crystal, space group, case, method, result
TaPO5, C2/c, "Sn substituting for P, 1 in 4", mBJ, net μ_spin per cell 1 μB; largest local spin magnetic moment μ_spin 0.781 μB
RbO3Br, "R3m, No. 160", -, GW (G0W0@PBEsol), computed energy gap 6.54 eV